According to GGA-PBEsol, the (100) facet of LiMnAs in P4/nmm, #129 (thickness t = 5.7 Å) (remark: not the ground state) has a workfunction of 3.3 eV.